Calculated properties

Within r2SCAN+U, Zn₂MnTa₂O₈ (No. 15) is found to have a magnetic moment per atom of 0.00 μB/atom.

Within a photodiode's simulation (drift-diffusion, with HSE06's gap and carriers and r2SCAN+rVV10's spectrum), AgMgGaSe3 (Cm) (remark: for evenly absorbed light, since the calculation absorbs none) is found to have a photodetector bandwidth of 3.35 GHz and a saturation photocurrent density of 340.3 A/cm².

NbNiAs₂ (No. 62) was studied in r2SCAN, where its rms Fermi velocity equals 3.42 10⁵ m/s, its ħω_p,a equals 2.82 eV, its ħω_p,b equals 2.87 eV and its plasma frequency ωp along c equals 2.36 eV.

SrCaZn₃ (No. 63) was studied in anisotropic Eliashberg theory in r2SCAN, where its r2SCAN superconducting critical temperature from the anisotropic Eliashberg equations with any spin–orbit coupling (SOC) correction applied equals 1.0 K.

Within r2SCAN, the scheelite-type SrZnF₄(001) surface is found to have an ionization potential of 8.30 eV.

Within Boltzmann equation in r2SCAN+U, Na₂Cu₅Si₄O₁₄ (No. 2) is found to have a proportion of κ_lat due to intermode phonon tunnelling at 300 K (Boltzmann transport, r²SCAN+U) of 10.00 % and an average phonon linewidth-to-frequency ratio at 300 K from the Boltzmann transport equation with r2SCAN+U of 2.00 %.

RbAsF₆ (No. 148) was studied in r2SCAN+rVV10, where its shear modulus equals 11.9 GPa and its E-modulus equals 30.6 GPa.

Within HSE06, AgAlSiTe₄ (No. 82) is found to have a calculated VBM–CBM gap of 1.79 eV.

Within r2SCAN, the Ti₄MoRe₅(101) surface (No. 123) is found to have a surface formation energy of 3.33 J/m².

Li₂ZnGeO₄ (No. 7) was studied in r2SCANh, of the electrons alone, at long wavelengths, where its Δn equals 0.026 and its refractive index n equals 1.728.

Within r2SCAN+U+rVV10, Ni₂Mn₃O₈ (No. 186) (temperature: 300) (remark: without scattering by spins) is found to have a lattice thermal conductivity along the most conductive direction at 300 K (BTE, r2SCAN+U) of 12.71 W/m·K, an average lattice thermal conductivity of the isotopically pure crystal at 300 K (BTE, r2SCAN+U) of 10.35 W/m·K, a κph,a (300 K, r2SCAN+U BTE) of 12.71 W/m·K, a lattice thermal conductivity along the b axis at 300 K (BTE, r2SCAN+U) of 12.71 W/m·K and a κph ∥ c (300 K, BTE, r2SCAN with Hubbard U) of 5.26 W/m·K.

MgMoO₄·H₂O (No. 2) was studied in HSE06, where its calculated min. direct gap equals 5.81 eV.

Within HSE06, InV2Cl6 (P-31m) is found to have a calculated VBM–CBM gap of 0.71 eV.

Within r2SCAN, LuZnGaO₄ (No. 10) is found to have a volumetric mass density of 7.44 g/cm^3, an energy above the convex hull of competing phases of 34 meV atom⁻¹ and an E_coh of 5.44 eV per atom.

Experimentally, SrPd5 (P6/mmm) has a density of 9.266 g/cm³ (Cu5Ca type). SrPd₅ (No. 191) was studied in r2SCAN, where its volumetric mass density equals 9.24 g/cm^3, its energy above the convex hull of competing phases equals -12 meV atom⁻¹, its E_coh equals 4.10 eV per atom and its density of states at the Fermi level equals 0.87 per eV per atom.

ordered GaSb₀.₅P₀.₅ (No. 122) was studied in phonons at Γ and the response to a field (r2SCAN+rVV10), where its εs (AMSET input) equals 13.8 and its effective POP energy equals 39 meV.